Simulation summary

According to one-shot HSE06 on r²SCAN+rVV10 orbitals and geometries, a freestanding Hf<sub>0.5</sub>Zr<sub>0.5</sub>O<sub>2</sub> membrane with (100) faces and 8 cation layers, derived from the tetragonal P42/nmc polymorph (Miller indices referred to a 3.6 × 3.6 × 5.2 Å cell, alternating Hf and Zr planes, 3 HCl adsorbed per 37 Å² cell on each surface) (remark: not checked against measurements; some molecules are loosely bound and turn easily; sensitive to the arrangement of H; the k-mesh can miss a band edge) has an E<sub>vac</sub> − E<sub>CBM</sub>(bulk) averaged over both faces of 3.18 eV.